Simulation summary

## vanadium dioxide(R), (110)-oriented surface, 12.8 Å thin film
vdW-DF2 results
remark: doubtful: it includes the strain energy of another functional's geometry
surface energy: 0.34 J/m2

## stannite CFTS, (100)-oriented surface, 10.8 Å thin film
DFT (LDA) results
remark: not the ground state
surface energy: 1.03 J/m2

## tetragonal Ag2MgGeO4 [I-4], (100)-oriented surface, 10.0 Å thin film
HSE12s results
remark: doubtful: it includes the strain energy of another functional's geometry
surface energy: 1.04 J/m2

## CaLa2Ni4Ga2 [C2/m], (010) surface, 4.1 Å film
BEEF-vdW results
remark: doubtful: it includes the strain energy of another functional's geometry
surface energy: 1.02 J/m2

## tetragonal ordered Ta0.875Nb0.125 [I4/mmm], (100)-oriented surface, 11.6 Å thin film
hybrid DFT (HSE06) results
remark: doubtful: it includes the strain energy of another functional's geometry
surface energy: 2.56 J/m2

## tetragonal InCuNi2 [I-4m2], (100)-oriented surface, 5.6 Å thin film
hybrid DFT (HSE06) results
remark: doubtful: it includes the strain energy of another functional's geometry
surface energy: 1.57 J/m2

## MgTaRuIr [F-43m], (110) surface, 6.6 Å film
DFT (PBEsol) results
surface energy: 2.53 J/m2

## tetragonal Zn3FeSc4 [P4/mmm], (110)-oriented surface, 6.8 Å thin film
DFT (PBEsol) results
surface energy: 1.57 J/m2

## Sc5Fe [C2/m], (100) surface, 20.4 Å film
DFT (PBEsol) results
surface energy: 1.11 J/m2

## Pt3Te2 [R32], (0001) surface, 10.6 Å film
DFT (PBEsol) results
surface energy: 1.03 J/m2

## rhombohedral ZnPtSrBa [R3m], (11-20)-oriented surface, 6.7 Å thin film
hybrid DFT (HSE06) results
remark: doubtful: it includes the strain energy of another functional's geometry
surface energy: 0.56 J/m2

## WPd12 [Im-3], (001) surface, 3.7 Å film
DFT (PBEsol) results
surface energy: 2.04 J/m2

## triclinic NaIBr3 [P-1], (001)-oriented surface, 16.1 Å thin film
hybrid DFT (HSE06) results
remark: doubtful: it includes the strain energy of another functional's geometry
surface energy: 0.01 J/m2

## NaBaAgSnSe4 [I-4], (100) surface, 14.8 Å film
optB88-vdW results
remark: doubtful: it includes the strain energy of another functional's geometry
surface energy: 0.39 J/m2

## orthorhombic Hg4CdS2Se3 [Imm2], (100)-oriented surface, 4.3 Å thin film
DFT (PBEsol) results
surface energy: 0.20 J/m2

## NbPdSi [Pnma], (110) surface, 9.7 Å film
optB88-vdW results
remark: doubtful: it includes the strain energy of another functional's geometry
surface energy: 2.34 J/m2

## tetragonal In6Rh4La [I-42m], (001)-oriented surface, 14.9 Å thin film
r2SCAN+SOC results
remark: doubtful: it includes the strain energy of another functional's geometry
surface energy: 1.19 J/m2

## tetragonal BiAu3Mg2 [P4/mmm], (101)-oriented surface, 9.5 Å thin film
DFT (PBEsol) results
surface energy: 1.00 J/m2

## tetragonal Pd4CoFe [P4/mmm], (101)-oriented surface, 10.5 Å thin film
GAM results
remark: doubtful: it includes the strain energy of another functional's geometry
surface energy: 1.58 J/m2

## rhombohedral Ni2CoFe2 [R-3m], (10-11)-oriented surface, 8.5 Å thin film
DFT (r2SCAN) results
remark: doubtful: the cells may differ in a second way, such as a distortion that only some of them made, so their differences needn't come from the stated change
surface energy: 2.38 J/m2

## SnGe2Se2Te [Cmc21], (110) surface, 5.7 Å film
DFT (r2SCAN) results
surface energy: 0.08 J/m2

## L12 Rh3Nb, (111)-oriented surface, 8.9 Å thin film
DFT (LDA) results
remark: doubtful: it includes the strain energy of another functional's geometry
surface energy: 2.79 J/m2

## orthorhombic Co6Fe5Si [Immm], (001)-oriented surface, 17.7 Å thin film
hybrid DFT (HSE06) results
remark: doubtful: it includes the strain energy of another functional's geometry
surface energy: 2.84 J/m2

## LaPdP [P63/mmc], (11-20) surface, 8.5 Å film
DFT (PBEsol) results
surface energy: 1.38 J/m2